DFT results

compound & case & functional & remark & result \\
\hline
Si in place of one Ti atom 4.7 Å below the Si-terminated C54-TiSi2(111) surface & axes a < b < c & rev-vdW-DF2 & this method missed its lab check on pure metals; the clean surface is partly reconstructed & substitution energy E$_{sub}$ (Si on the Ti site, elemental solid reference states) 4.05 eV \\
CH$_3$N(CH)CH$_2$CN(CH$_2$)CH$_3$ adsorbed on the Co (0001) facet & - & r2SCAN+rVV10//rev-vdW-DF2 & the same calculation in rev-vdW-DF2 missed its lab check; its magnetic state may differ from rev-vdW-DF2's & E$_f$ [CH$_4$(g)/NH$_3$(g)/H$_2$(g) reference] 7.29 eV \\
amorphous TiO2 with 4.1 OH per nm² & reaction O-H* + HfCl4 → O-HfCl3* + HCl at a full inhibitor layer of bis(dimethylamino)dimethylsilane (bound by SiMe2(NMe2)2 + H* → SiC4H12N* + C2H7N; 2.0 per nm²), 1.46 nm² cell & optB88-vdW//r2SCAN+rVV10 & not checked against measurements; one patch of a glass that a learned potential made; the separated products may be too high & energy of the separated products relative to the separated reactants -0.22 eV \\
[HfCl$_4$(OH)$_2$]²⁻ anion in water & octahedral, singlet & ωB97M-V/SMD//B3LYP-D4 with no outer waters & - & ε$_{HOMO}$ -9.482 eV; orbital energy of the possibly diffuse LUMO 0.679 eV; ΔG$_{solv}$ (implicit solvent) -721.0 kJ/mol; magnitude of the dipole moment with the center of mass as origin 2.23 D \\
aqueous species Co(C$_3$H$_4$N$_2$)(H$_2$O)$_5$³⁺ & octahedral, singlet, ligand bound by 1 ring N, protonated at ring N; ligand, in any protonation state: pyrazole & ωB97M-V/SMD//B3LYP-D4 with 12 explicit outer waters & - & sum of IAO charges on the outer-shell water molecules 0.93 e \\
β-Si$_3$N$_4$(0001) surface bearing 6.0 NH$_2$ and 6.0 NH per nm², with adsorbed CH$_2$F$_2$ & coverage 0.67 per nm², intact & r2SCAN+rVV10 & - & net Bader charge of the adsorbate -0.04 e; adsorbate-induced shift of the vacuum level 0.29 eV \\
reactant-side complex in the gas-phase protolytic ligand exchange MoCl5 + (CH3)2NNH2 → Mo(CH3N(CH3)NH)Cl4 + HCl & multiplicity: doublet & ωB97M-V//ωB97X-D3(BJ) & not checked against measurements & H − H(separated reactants) at 298 K -113.7 kJ/mol \\
*SiHF$_3$ → *SiHF$_2$ + *F over Ir(211) & - & harmonic transition-state theory on rev-vdW-DF2 & this method missed its lab check on barriers; it probably has a faster way to split; DFT didn't follow the whole path & log10(k$_f$/s⁻¹) at 200 °C 4.0; log10(k$_f$/s⁻¹) at 300 °C 5.4; log10(k$_f$/s⁻¹) at 400 °C 6.3; base-10 logarithm of the per-site reverse rate constant in s⁻¹ at 300 °C and unit coverages 5.2; reactive sticking coefficient at 300 °C (log10) -7.7 \\
amorphous indium gallium oxide with an atomic In:Ga ratio of 2:1 & H atom (of a hydroxyl; nearest O at 1.007 and 1.62 Å; its O has In at 2.17 Å (which has 6 O), In at 2.21 Å (6 O), In at 2.34 Å (6 O)) at interstitial H (charge -1; as a hydroxyl; nearest metals In at 2.4 Å, In at 2.6 Å, In at 2.7 Å, In at 2.8 Å and Ga at 3.1 Å) & r²SCAN & such values missed their lab check, which had only other elements; a learned potential made the glass; metals trap two of the electrons, and in HSE06 such forms are almost never as stable as charge +1 & ²H quadrupolar coupling constant (C_Q) 0.180 MHz; electric-field-gradient (EFG) asymmetry η 0.07 \\
amorphous In-Zn oxide (In:Zn = 1:5) & interstitial H (charge 0; as H on metal; nearest metals Zn at 1.7 Å, Zn at 2.2 Å, Zn at 2.6 Å, In at 2.6 Å and Zn at 2.6 Å) & r²SCAN & not checked against measurements; a learned potential made the glass; this form is never the stable one in HSE06 & overall ESR hyperfine broadening from In, Ga and H nuclei (standard deviation σ) 18.8 mT; rms width of the whole ESR spectrum from In, Ga and H hyperfine coupling with the dominant nucleus omitted 9.6 mT; spin-density participation ratio normalised to a cell of about 150 atoms 0.046 \\
monoclinic hafnium oxide & Sn$_\text{Hf}$ defect, charge -1, spin 1/2, about C1 symmetry, nucleus: O with 2 Hf at 2.02 to 2.10 Å and 1 Sn at 2.09 Å, 2.09 Å from the atom with the most spin & PBEsol on HSE06 geometries & this charge is never the stable one & a$_{iso}$(¹⁷O) -67.2 MHz; anisotropic ¹⁷O hyperfine coupling constant b (A∥ = a + 2b) -9.38 MHz; C$_Q$(¹⁷O) -2.66 MHz; Voronoi spin population of the atom 0.067 electrons \\
single Zn atom on freestanding monolayer 1H-TaS$_2$ with a V_Ta defect & where it lands & rev-vdW-DF2 & the same calculation in r2SCAN+rVV10 missed its lab check & vertical distance from the sheet midplane 1.53 angstrom \\
MoO$_2$Cl$_2$ adsorbed on Si-precovered Mo(110) with 10.7 Si atoms per nm² & 1.12 nm² cell & RPBE//rev-vdW-DF2 & the same calculation in rev-vdW-DF2 missed its lab check on clean surfaces; an adsorbed state may be short-lived & ΔE$_{ads}$ (negative for stable adsorption) -0.86 eV \\
gas-phase reaction Pb(NMe2)3 → Pb(NMe2)2 + NMe2 & - & ωB97M(2)//PBE0-D3(BJ) & not checked against measurements & bond dissociation enthalpy (BDE) at 298 K 55.9 kJ/mol \\
interstitial N$_2$ molecule in a-InGaZnO of composition In:Ga:Zn = 5:1:3 & at a site beside a void where it rests at charge 0 as an N2 molecule, with N bonded to no metal, and N bonded to no metal, Fermi level at the conduction band minimum, against N2 gas & HSE & a learned potential made the glass; not checked against measurements; without dispersion; one site in one model & E^f (q = 0) 0.90 eV \\
SrTiO$_3$ (perovskite, 4 f.u. cell, 1 La in place of Sr, 1 Al in place of Ti) & lowest arrangement found, (110) film at -2% biaxial strain, space group Pm, pseudocubic axes a ≤ b & LDA & the same calculation in PBEsol on the r2SCAN+rVV10 structure missed its lab check; for one orientation of the dopants & electronic dielectric constant along a 5.73; ε$_∞$ (E ∥ b) 5.73; clamped-ion dielectric constant in the c direction 5.67 \\
gas-phase dissociative electron attachment e⁻ + Se(OH)(OMe) → Se(OH)⁻ + OCH3 & - & PBE0-D3(BJ)//ωB97X-D3(BJ) & not checked against measurements & 0 K thermochemical limit for the reaction 0.61 eV \\
oxidation by H$_2$O$_2$(aq) combined with F⁻ of the silicon-germanium bond in the Si(GeH$_3$)(OH)$_2$-GeH$_3$ cluster used to model SiGe & 3 further explicit waters, etchant at 1 mol/L, its parts already together, multistep oxidation & r2SCAN-D4/SMD//B3LYP-D4 & this method missed its lab check; the vibrations don't confirm a saddle & G(TS2) − G(separated reactants) for the Si–Ge bond-breaking step at 25 °C 21.8 kJ/mol \\
chain-C6 adsorbed on Al-terminated RuAl(100) & chain-C6: a chain of bare carbon atoms & RPBE//rev-vdW-DF2 & the same calculation in rev-vdW-DF2 missed its lab check & formation energy relative to CH$_4$(g) and H$_2$(g) 12.58 eV \\
electron-impact fragmentation of Mo(CO)(PF3) gas into the anion Mo(PF3)⁻ and the cation CO⁺ & - & B2GP-PLYP-D3(BJ)//ωB97X-D3(BJ) & not checked against measurements; a ground state's spin is unsure & 0 K thermochemical limit for the reaction 15.25 eV \\
a free-standing (110) film of 8 cation layers cut from monoclinic (P21/c) Hf0.5Zr0.5O2 & Hf and Zr in alternate planes, with 5 H2O taken up on each face per 38 Å² cell & PBEsol on r2SCAN+rVV10 geometries & not checked against measurements; some molecules are loosely bound and turn easily; sensitive to the arrangement of H & absolute vacuum-level difference between the two surfaces 0.23 eV \\
an isolated pair of neutral Fe and Os atoms & lowest electronic state found, the interaction energy over the bare nuclei's repulsion & scalar-relativistic r2SCAN & not checked against measurements; lacks spin-orbit coupling, which matters here & screening function at an interatomic distance of 1 Å 0.00463; screening function at an interatomic distance of 1.1 Å 0.00297; screening function at an interatomic distance of 1.2 Å 0.00185; screening function at an interatomic distance of 1.3 Å 0.00110; screening function at an interatomic distance of 1.4 Å 0.000623; screening function at an interatomic distance of 1.5 Å 0.000321 \\
amorphous indium gallium oxide with an atomic In:Ga ratio of 1:1 & In atom (bonded to 7 O; 3.23 Å from the defect) at interstitial H (charge +1; as a hydroxyl; nearest metals Ga at 2.3 Å, Ga at 2.3 Å, Ga at 2.5 Å, Ga at 2.9 Å and In at 3.2 Å) & LAK on r2SCAN geometries & such values missed their lab check, which had only other elements; a learned potential made the glass & ¹¹⁵In nuclear quadrupole coupling constant (C_Q) -227 MHz \\
aqueous [MoOCl(OH)2(H2O)2] & octahedral, doublet & ωB97M-V/SMD//B3LYP-D4 with 12 explicit outer waters & - & sum of IAO charges on the outer-shell water molecules 0.17 e \\